Simulation summary

orthorhombic Mg2Co5P3 (space group #36) by DFT (r2SCAN) → magnetic moment per atom 0.00 μB per atom
tetragonal Ca2Zn4In3Ga (space group #115) by DFT (r2SCAN) → Im ε_inter at ħω = 0.5 eV 25, Im ε_inter at ħω = 0.75 eV 22, Im ε_inter at ħω = 1 eV 15, Im ε_inter at ħω = 1.25 eV 14, Im ε_inter at ħω = 1.5 eV 19, Im ε_inter at ħω = 2 eV 24
orthorhombic RbKSe3 (space group #36) by r2SCAN+rVV10 → energy separation between the two highest valence bands 0.12 eV
orthorhombic Y3RuO7 (space group #20) by DFT (r2SCAN) → hole effective mass along the a axis 1.6 m_e, effective mass of holes in the b direction 35 m_e
tetragonal BaSr2Ti2O7 (space group #139) by DFT (r2SCAN) → V_zz at the Ba nucleus 3.94 ×10²¹ V/m², Ba quadrupolar asymmetry parameter η_Q 0.00, magnitude of C_Q(Ba) 22.5 MHz, position of the highest-frequency peak in the barium NQR spectrum 11.3 MHz, V_zz at the Sr nucleus -4.97 ×10²¹ V/m², Sr quadrupolar asymmetry parameter η_Q 0.00
tetragonal ScZrAs2 (space group #123) by DFT (r2SCAN) → L* 67, a* (CIELAB colour) -1, b* (CIELAB color) -2, C*_ab 2
monoclinic Li2ThGeSe4 (space group #10) by r2SCAN shifted to the HSE06 gap → theoretical E_onset − E_g 0.90 eV, lowest photon energy with direct absorption coefficient α_dir ≥ 10 μm⁻¹ 2.84 eV, direct absorption coefficient at 589 nm 0.012 per μm, ideal PCE at 0.5 μm absorber thickness (direct transitions only) 7.6 %
orthorhombic PbIn2Cl4 (space group #55) by DFT (r2SCAN) → r2SCAN E_g w/o SOC 2.51 eV
monoclinic NaLiAc2Te4 (space group #10) by r2SCAN+rVV10 → ΔE_hull 45 meV atom⁻¹, cohesive energy (E_coh) 4.17 eV atom⁻¹, D_calc 5.89 g/cm³, heat of formation with spin-orbit effects included -1.605 eV atom⁻¹
hexagonal NdCdGa (space group #189) by DFT (r2SCAN) → ω_p 1.42 eV, Fermi velocity v_F (rms) 3.78 ×10⁵ m/s, product of resistivity and mean free path 98.4 ×10⁻¹⁶ Ω m², smallest principal plasma frequency 1.01 eV, max. plasma freq. 2.00 eV, resistivity × MFP along the best axis 52.8 ×10⁻¹⁶ Ω m²
triclinic C24H24Cl6Cu2N4O8 (space group #2) by r2SCAN+rVV10 → Weiss constant θ -99 K
monoclinic Ba2InGaN (space group #11) by r2SCAN+rVV10 → real permittivity ε′ at 633 nm 4.2, imaginary dielectric function ε_2(633 nm) 6.6
cubic ScAgZnAl (space group #216) by DFT (r2SCAN) → modulus of elasticity in shear 39.8 GPa, Young modulus 105 GPa, ν 0.32, D_calc 6.02 g/cm³, inverse volume compressibility 99.9 GPa, universal elastic anisotropy index 1.9
tetragonal YHf2Ga9 (space group #123) by DFT (r2SCAN) → density of states at the Fermi level with spin-orbit coupling 0.30 per eV per atom
orthorhombic SrLaAu10 (space group #47) by DFT (r2SCAN) → V_zz at the Sr nucleus 6.25 ×10²¹ V/m², Sr quadrupolar asymmetry parameter η_Q 0.10, magnitude of C_Q(Sr) 46.1 MHz, position of the highest-frequency peak in the strontium NQR spectrum 7.68 MHz, V_zz at the La nucleus 11.8 ×10²¹ V/m², La quadrupolar asymmetry parameter η_Q 0.08
tetragonal Cr3FePd12 (space group #123) by DFT (r2SCAN) → density of electronic states at ε_F 1.19 per eV per atom
orthorhombic BaLa3Al2 (space group #26) by DFT (r2SCAN) → ω_p 1.86 eV, Fermi velocity v_F (rms) 2.17 ×10⁵ m/s, product of resistivity and mean free path 33.2 ×10⁻¹⁶ Ω m², smallest principal plasma frequency 1.45 eV, max. plasma freq. 2.16 eV, resistivity × MFP along the best axis 25.1 ×10⁻¹⁶ Ω m²
orthorhombic Sc2AlB2 (space group #65) by DFT (r2SCAN) → C11 329 GPa, C12 59.1 GPa, C13 61.2 GPa, C22 192 GPa, C23 90.5 GPa, C33 227 GPa
orthorhombic bismuth sulfochloride (space group #62) by r2SCAN shifted to the HSE06 gap + SOC → refractive index at 589 nm for light polarized along a 3.28, refractive index along the b axis at 589 nm 3.21, real part of the refractive index for E ∥ c at 589 nm 3.06
monoclinic Zr2CuSi2 (space group #12) by DFT (r2SCAN) → C44 123 GPa, C55 92.1 GPa, C66 112 GPa, C15 -0.4 GPa, C25 -0.8 GPa, C35 3.6 GPa
trigonal K3HgNp2O9 (space group #164) by hybrid DFT (HSE06) → theoretical E_gap 2.08 eV
tetragonal YMgRh4In2 (space group #123) by DFT (r2SCAN) → formation energy from the elements -0.71 eV atom⁻¹
tetragonal Y2MgAu3Ga4 (space group #115) by DFT (r2SCAN) → V_zz at the Y nucleus 5.49 ×10²¹ V/m², Y quadrupolar asymmetry parameter η_Q 0.38, V_zz at the Mg nucleus -0.54 ×10²¹ V/m², Mg quadrupolar asymmetry parameter η_Q 0.00, magnitude of C_Q(Mg) 2.58 MHz, position of the highest-frequency peak in the magnesium NQR spectrum 0.773 MHz
orthorhombic Rb2NaGaAs2 (space group #72) by r2SCAN+rVV10 → formation energy from the elements -0.64 eV atom⁻¹
La9Sb16Br3 (space group P63/m) by r2SCAN+rVV10 → hole effective mass m_h* in the (001) plane 5.1 m_e, effective hole mass along the crystallographic c axis 0.40 m_e
rhombohedral CaMn3(CO3)4 (space group #155) by r2SCAN+U → average volume per atom 11.1 Å^3/atom
Ru5Ir3 (space group Pmm2) by DFT (r2SCAN) → real permittivity ε′ at 633 nm 2.2, imaginary dielectric function ε_2(633 nm) 46
cubic Pd3Bi2S2 (space group #199) by DFT (r2SCAN) (remark: metallic, and in good metals electrons carry most of the heat) → κ_el at 300 K from the Wiedemann–Franz relation 18 W/mK, B/G 4.76, longitudinal sound velocity v_L 3.21 km/s, transverse wave speed c_T 1.30 km/s, average sound velocity 1.47 km/s, characteristic Debye temperature Θ 158 K, theoretical minimum κ_L 0.42 W/mK
tetragonal W2Co (space group #140) by DFT (r2SCAN) → unscreened Drude plasma frequency ħω_p 3.30 eV, minimum unscreened plasma energy over polarizations 3.00 eV, lowest plasmon frequency 22.10 eV, α_s (opaque sample) 41 %, luminous transmittance of a 10 nm thick film 14 %, hyperbolic spectral bandwidth Δ(ħω) 0.00 eV
hexagonal Nb4AuSnB2 (space group #187) by DFT (r2SCAN) → Im ε_inter at ħω = 0.5 eV 59, Im ε_inter at ħω = 0.75 eV 57, Im ε_inter at ħω = 1 eV 43, Im ε_inter at ħω = 1.25 eV 35, Im ε_inter at ħω = 1.5 eV 24, Im ε_inter at ħω = 2 eV 17
monoclinic gallium telluride (space group #12) by r2SCAN+rVV10 → C46 -4.5 GPa
Hf2TiTaN (space group P4/mmm) by DFT (r2SCAN) → modulus of elasticity in shear 100 GPa, Young modulus 254 GPa, ν 0.26, D_calc 12.1 g/cm³, inverse volume compressibility 179 GPa, universal elastic anisotropy index 0.24